Simulation summary

crystal  method  remark  calculated slab bandgap [eV]
BaO_x-layered amorphous SiO$_2$/largely crystalline HfO$_2$ stack at a cation areal density of 10.9×10¹⁴ cm⁻²  r2SCAN with HSE06's opening  a learned potential made the glass; this method failed its lab check  4.036
amorphous SiO2/largely crystalline HfO2 with an oxide layer of 75% Pm and 25% Eu  r2SCAN with HSE06's opening  a learned potential made the glass; 4f levels left out  5.013
a-SiO$_2$/largely crystalline HfO$_2$ with a mixed SnO_x–NbO_x layer (75% Sn, 25% Nb)  r2SCAN with HSE06's opening  a learned potential made the glass  3.806
amorphous SiO2/largely crystalline HfO2 with an oxide layer of 75% Sc and 25% Ti  r2SCAN with HSE06's opening  a learned potential made the glass  4.639